{"formula": "Si-terminated C54-TiSi₂(111) with one Ti atom 4.7 Å below the surface replaced by O", "case": "axes a < b < c, O relaxes off the site", "xc": "rev-vdW-DF2", "remark": "the clean surface is partly reconstructed", "O z-coordinate relative to the top atoms of the clean slab (positive towards vacuum) [Å]": -4.38, "shift of O from its lattice site [Å]": 1.57, "distance between O and the closest Si atom [Å]": 1.76, "distance between O and the closest Ti atom [Å]": 2.05, "AIM atomic charge q_O [e]": -1.59, "largest host-lattice atomic displacement u_max [Å]": 0.56}
{"formula": "oxygen incorporated at one Si lattice site 4.6 Å beneath the NiSi₂(111) surface (Si-terminated)", "case": "O relaxes off the site", "xc": "rev-vdW-DF2", "O z-coordinate relative to the top atoms of the clean slab (positive towards vacuum) [Å]": -3.88, "shift of O from its lattice site [Å]": 1.15, "distance between O and the closest Si atom [Å]": 1.64, "distance between O and the closest Ni atom [Å]": 2.06, "AIM atomic charge q_O [e]": -1.34, "largest host-lattice atomic displacement u_max [Å]": 0.14}
{"formula": "single O dopant replacing a host atom 1.2 Å under the Cu(110) surface", "case": "O relaxes off the site", "xc": "rev-vdW-DF2", "remark": "metastable, as a structure with a displaced host atom lies lower", "O z-coordinate relative to the top atoms of the clean slab (positive towards vacuum) [Å]": 0.54, "shift of O from its lattice site [Å]": 1.70, "distance between O and the closest Cu atom [Å]": 2.00, "AIM atomic charge q_O [e]": -1.01, "largest host-lattice atomic displacement u_max [Å]": 0.35}
{"formula": "atomic O on the Si-terminated tetragonal MoSi2(112) surface", "case": "1.2 O atoms/nm², most stable site", "xc": "rev-vdW-DF2", "O z-coordinate relative to the top atoms of the clean slab (positive towards vacuum) [Å]": 0.82, "distance between O and the closest Si atom [Å]": 1.72, "AIM atomic charge q_O [e]": -1.58}
{"formula": "interstitial O in the subsurface of Si-terminated CoSi₂(111)", "case": "2.0 O atoms/nm², most stable site 2.58 to 5.16 Å deep", "xc": "rev-vdW-DF2", "O z-coordinate relative to the top atoms of the clean slab (positive towards vacuum) [Å]": -3.67, "distance between O and the closest Si atom [Å]": 1.70, "distance between O and the closest Co atom [Å]": 1.88, "AIM atomic charge q_O [e]": -1.54}
{"formula": "O-doped ferromagnetic Ni(111) (one Ni site substituted, 2.0 Å below the surface)", "case": "O relaxes off the site", "xc": "rev-vdW-DF2", "remark": "metastable, as the impurity lies over 1 eV lower away from the site", "O z-coordinate relative to the top atoms of the clean slab (positive towards vacuum) [Å]": -0.85, "shift of O from its lattice site [Å]": 1.14, "distance between O and the closest Ni atom [Å]": 1.79, "AIM atomic charge q_O [e]": -0.84, "change in the slab's magnetic moment [μB]": -1.3, "largest host-lattice atomic displacement u_max [Å]": 0.14}
{"formula": "transition state of oxygen in-diffusion at the Al–Sc-terminated Al₃Sc(111) surface", "case": "1.1 O atoms/nm², between its most stable site on the surface and that up to 2.15 Å deep", "xc": "rev-vdW-DF2", "O z-coordinate relative to the top atoms of the clean slab (positive towards vacuum) [Å]": -0.98, "distance between O and the closest Al atom [Å]": 1.85, "distance between O and the closest Sc atom [Å]": 2.11, "AIM atomic charge q_O [e]": -1.74}
{"formula": "oxygen incorporated at one Al lattice site 5.8 Å beneath the RuAl(100) surface (Al-terminated)", "case": "O relaxes off the site", "xc": "rev-vdW-DF2", "O z-coordinate relative to the top atoms of the clean slab (positive towards vacuum) [Å]": -5.79, "shift of O from its lattice site [Å]": 1.39, "distance between O and the closest Al atom [Å]": 1.84, "distance between O and the closest Ru atom [Å]": 2.10, "AIM atomic charge q_O [e]": -1.16, "largest host-lattice atomic displacement u_max [Å]": 0.24}
{"formula": "substitutional O at a top-layer Ni site of the Ni-terminated δ-Ni₂Si(100) surface", "case": "axes b < a < c, O relaxes off the site", "xc": "rev-vdW-DF2", "O z-coordinate relative to the top atoms of the clean slab (positive towards vacuum) [Å]": 0.47, "shift of O from its lattice site [Å]": 2.08, "distance between O and the closest Si atom [Å]": 1.68, "distance between O and the closest Ni atom [Å]": 1.92, "AIM atomic charge q_O [e]": -1.25, "largest host-lattice atomic displacement u_max [Å]": 0.31}
{"formula": "TiSi(210) slab with one O atom substituted at the Si site 5.0 Å below its Si/Ti-terminated surface", "case": "axes b < c < a", "xc": "rev-vdW-DF2", "O z-coordinate relative to the top atoms of the clean slab (positive towards vacuum) [Å]": -5.16, "shift of O from its lattice site [Å]": 0.73, "distance between O and the closest Ti atom [Å]": 1.91, "AIM atomic charge q_O [e]": -1.29, "largest host-lattice atomic displacement u_max [Å]": 0.36}
{"formula": "O at a subsurface interstitial site of Si-terminated tetragonal WSi₂(112)", "case": "1.2 O atoms/nm², most stable site 2.15 to 4.3 Å deep", "xc": "rev-vdW-DF2", "O z-coordinate relative to the top atoms of the clean slab (positive towards vacuum) [Å]": -3.51, "distance between O and the closest Si atom [Å]": 1.81, "distance between O and the closest W atom [Å]": 2.03, "AIM atomic charge q_O [e]": -1.58}
{"formula": "single O dopant replacing a host atom 4.0 Å under the Rh(110) surface", "case": "O relaxes off the site", "xc": "rev-vdW-DF2", "O z-coordinate relative to the top atoms of the clean slab (positive towards vacuum) [Å]": -4.76, "shift of O from its lattice site [Å]": 0.97, "distance between O and the closest Rh atom [Å]": 1.99, "AIM atomic charge q_O [e]": -0.75, "largest host-lattice atomic displacement u_max [Å]": 0.06}
{"formula": "O in place of one Ta atom 1.3 Å below the Al-terminated Al3Ta(110) surface", "case": "O relaxes off the site", "xc": "rev-vdW-DF2", "remark": "metastable, as the impurity lies lower away from the site", "O z-coordinate relative to the top atoms of the clean slab (positive towards vacuum) [Å]": -0.02, "shift of O from its lattice site [Å]": 1.93, "distance between O and the closest Al atom [Å]": 1.82, "AIM atomic charge q_O [e]": -1.75, "largest host-lattice atomic displacement u_max [Å]": 0.41}
{"formula": "subsurface O_i in Ru(101̄0)", "case": "1.4 O atoms/nm², most stable site up to 2.15 Å deep", "xc": "rev-vdW-DF2", "O z-coordinate relative to the top atoms of the clean slab (positive towards vacuum) [Å]": -1.04, "distance between O and the closest Ru atom [Å]": 1.92, "AIM atomic charge q_O [e]": -0.92}
{"formula": "surface-bound O atom on a slab of RhAl(110) with Al and Rh in the top layer", "case": "the most weakly bound atom of an adsorbed layer of 5.3 O atoms/nm² (4 per cell), with the others left on the surface, most stable site", "xc": "rev-vdW-DF2", "O z-coordinate relative to the top atoms of the clean slab (positive towards vacuum) [Å]": 1.13, "distance between O and the closest Al atom [Å]": 1.79, "d(O–O) to the nearest other atom of the adlayer [Å]": 3.06, "AIM atomic charge q_O [e]": -1.43}
{"formula": "interstitial O atom beneath the θ-CuAl₂(001) surface with Al termination", "case": "1.4 O atoms/nm², most stable site up to 2.15 Å deep", "xc": "rev-vdW-DF2", "O z-coordinate relative to the top atoms of the clean slab (positive towards vacuum) [Å]": -1.45, "distance between O and the closest Al atom [Å]": 1.82, "AIM atomic charge q_O [e]": -1.83}
{"formula": "subsurface interstitial O under the Al-terminated Al3Ti(110) surface", "case": "the most weakly bound atom of an adsorbed layer of 5.7 O atoms/nm² (4 per cell), with the others left on the surface, most stable site up to 2.15 Å deep", "xc": "rev-vdW-DF2", "O z-coordinate relative to the top atoms of the clean slab (positive towards vacuum) [Å]": -0.81, "distance between O and the closest Al atom [Å]": 1.83, "distance between O and the closest Ti atom [Å]": 2.02, "d(O–O) to the nearest other atom of the adlayer [Å]": 2.71, "AIM atomic charge q_O [e]": -1.70}
{"formula": "interstitial O in the subsurface of Si-terminated TaSi₂(101̄2)", "case": "the most weakly bound atom of an adsorbed layer of 4.9 O atoms/nm² (5 per cell), with the others left on the surface, most stable site 2.15 to 4.3 Å deep", "xc": "rev-vdW-DF2", "O z-coordinate relative to the top atoms of the clean slab (positive towards vacuum) [Å]": -3.58, "distance between O and the closest Si atom [Å]": 1.72, "distance between O and the closest Ta atom [Å]": 2.08, "d(O–O) to the nearest other atom of the adlayer [Å]": 4.39, "AIM atomic charge q_O [e]": -1.65}
{"formula": "single O dopant replacing a host atom 4.6 Å under the W(100) surface", "case": "O relaxes off the site", "xc": "rev-vdW-DF2", "O z-coordinate relative to the top atoms of the clean slab (positive towards vacuum) [Å]": -3.25, "shift of O from its lattice site [Å]": 1.40, "distance between O and the closest W atom [Å]": 2.09, "AIM atomic charge q_O [e]": -1.19, "largest host-lattice atomic displacement u_max [Å]": 0.32}
{"formula": "subsurface O_i in Ir(111)", "case": "the most weakly bound atom of an adsorbed layer of 5.2 O atoms/nm² (3 per cell), with the others left on the surface, most stable site up to 2.15 Å deep", "xc": "rev-vdW-DF2", "O z-coordinate relative to the top atoms of the clean slab (positive towards vacuum) [Å]": -0.36, "distance between O and the closest Ir atom [Å]": 1.91, "d(O–O) to the nearest other atom of the adlayer [Å]": 2.54, "AIM atomic charge q_O [e]": -0.86}
{"formula": "surface-bound O atom on a slab of IrAl(110) with Al and Ir in the top layer", "case": "the most weakly bound atom of an adsorbed layer of 5.9 O atoms/nm² (3 per cell), with the others left on the surface, most stable site", "xc": "rev-vdW-DF2", "O z-coordinate relative to the top atoms of the clean slab (positive towards vacuum) [Å]": 1.05, "distance between O and the closest Al atom [Å]": 1.82, "distance between O and the closest Ir atom [Å]": 2.18, "d(O–O) to the nearest other atom of the adlayer [Å]": 3.02, "AIM atomic charge q_O [e]": -1.36}
{"formula": "substitutional O at the Nb site 4.1 Å below the Si-terminated NbSi₂(101̄2) surface", "case": "O relaxes off the site", "xc": "rev-vdW-DF2", "O z-coordinate relative to the top atoms of the clean slab (positive towards vacuum) [Å]": -3.15, "shift of O from its lattice site [Å]": 1.57, "distance between O and the closest Si atom [Å]": 1.75, "distance between O and the closest Nb atom [Å]": 2.19, "AIM atomic charge q_O [e]": -1.59, "largest host-lattice atomic displacement u_max [Å]": 0.45}
{"formula": "single O dopant replacing a host atom 2.2 Å under the Ti(0001) surface", "case": "O relaxes off the site", "xc": "rev-vdW-DF2", "remark": "magnetic, but relaxed without spin; a whole plane shifted sideways, so it may depend on the slab's size; metastable, as a structure with a displaced host atom lies over 1 eV lower", "O z-coordinate relative to the top atoms of the clean slab (positive towards vacuum) [Å]": -1.31, "shift of O from its lattice site [Å]": 1.24, "distance between O and the closest Ti atom [Å]": 2.01, "AIM atomic charge q_O [e]": -1.38, "largest host-lattice atomic displacement u_max [Å]": 0.78}
{"formula": "transition state of oxygen in-diffusion at the Ni–Si-terminated NiSi(111) surface", "case": "axes b < a < c, the most weakly bound atom of an adsorbed layer of 5.2 O atoms/nm² (4 per cell), with the others left on the surface, between its most stable site up to 2.15 Å deep and that 2.15 to 4.3 Å deep", "xc": "rev-vdW-DF2", "remark": "the layer reconstructs the surface, and other reconstructions may be lower", "O z-coordinate relative to the top atoms of the clean slab (positive towards vacuum) [Å]": -2.29, "distance between O and the closest Si atom [Å]": 1.67, "distance between O and the closest Ni atom [Å]": 1.87, "d(O–O) to the nearest other atom of the adlayer [Å]": 3.70, "AIM atomic charge q_O [e]": -1.33}